First-principles data

Rb2TiCl2I4 [C2/m] by DFT (r2SCAN) (remark: doubtful) → direction-averaged hole mass mh (harmonic mean) 1.230 m_e
CsAcTeSe [R3m] by DFT (r2SCAN) (remark: doubtful) → direction-averaged hole mass mh (harmonic mean) 0.780 m_e
Ca2Mg2Se3S [Amm2] by DFT (PBEsol) → direction-averaged hole mass mh (harmonic mean) 0.394 m_e, highest Γ-point phonon frequency of the simulation cell 348.0 1/cm
NaSrP [P-62m] by DFT (LDA) → direction-averaged hole mass mh (harmonic mean) 0.292 m_e
YCuSnS3 [P21/m] by DFT (PBEsol) → direction-averaged hole mass mh (harmonic mean) 0.676 m_e
Zn2GeSiN4 [I-4] by r2SCAN+D3(BJ)-ATM (remark: doubtful) → direction-averaged hole mass mh (harmonic mean) 1.289 m_e
Tl2HfBr2I4 [C2/m] by DFT (PBEsol) → direction-averaged hole mass mh (harmonic mean) 0.855 m_e
Ba4SeTe3 [Cmmm] by mBEEF → direction-averaged hole mass mh (harmonic mean) 0.523 m_e
C2SbO3 [C2/m] by rVV10 (remark: doubtful: it relaxed to a cell whose proportions differ from the given one's by over 8%) → direction-averaged hole mass mh (harmonic mean) 0.652 m_e, VRH shear modulus G 21.10 GPa, Hill-averaged Young's modulus 54.26 GPa, highest Γ-point phonon frequency of the simulation cell 1737 1/cm, ν (Hill average) 0.286
CsRbPb2I6 [Pmn21] by AM05 → direction-averaged hole mass mh (harmonic mean) 0.778 m_e
CdHgC4N4Se2S2 [C2] by DFT (r2SCAN) (remark: doubtful) → direction-averaged hole mass mh (harmonic mean) 2.460 m_e
RbMgBiBr6 [P312] by HLE17 (remark: doubtful) → direction-averaged hole mass mh (harmonic mean) 7.283 m_e